Calculated properties

According to rev-vdW-DF2, the reaction CH3C(CH2)N* → CH2C(CH2)N* + H* on Ni/Si-terminated NiSi(010) (axes b < a < c) has a d(C–H) at the transition state for the bond being cleaved of 1.57 angstrom, a magnitude of the imaginary frequency at the transition state in the rigid-slab approximation of 828 cm⁻¹, a net atomic Bader charges summed over the adsorbate in the transition state of -1.77 e and a ΔE_ZPE‡ for the forward reaction of -0.14 eV.

According to rev-vdW-DF2, the reaction Ir(EtCp)(cod)* → Ir(cyclo[C(CHCH3)CHCHCHCH])(cod)* + H* on Ir(211) precovered with 5.5 H per nm² (1.82 nm² cell, cod: 1,5-cyclooctadiene) has a d(C–H) at the transition state for the bond being cleaved of 1.46 angstrom, a magnitude of the imaginary frequency at the transition state in the rigid-slab approximation of 599 cm⁻¹, a net atomic Bader charges summed over the adsorbate in the transition state of -0.06 e and a ΔE_ZPE‡ for the forward reaction of -0.16 eV.

According to rev-vdW-DF2, the reaction Rh(EtCp)(cod)* + O* → Rh(cyclo[CH2CH2CHCHCH2CHCHCH])(EtCp)* + OH* on Rh(211) precovered with 7.9 O per nm² (1.78 nm² cell, cod: 1,5-cyclooctadiene) (remark: the layer rearranges into a higher form than its reference, and a lower one may exist) has a d(C–H) at the transition state for the bond being cleaved of 1.33 angstrom, a length of the forming H-O bond in the transition state of 1.28 angstrom, a magnitude of the imaginary frequency at the transition state in the rigid-slab approximation of 1450 cm⁻¹, a net atomic Bader charges summed over the adsorbate in the transition state of 0.06 e and a ΔE_ZPE‡ for the forward reaction of -0.17 eV.

According to rev-vdW-DF2, the reaction Ru(EtCp)2* → Ru(cyclo[C(CH2CH3)CCHCHCH])(EtCp)* + H* on Ru(10-15) precovered with 11.8 H per nm² (1.69 nm² cell) has a d(C–H) at the transition state for the bond being cleaved of 1.59 angstrom, a magnitude of the imaginary frequency at the transition state in the rigid-slab approximation of 819 cm⁻¹, a net atomic Bader charges summed over the adsorbate in the transition state of -0.45 e and a ΔE_ZPE‡ for the forward reaction of -0.16 eV.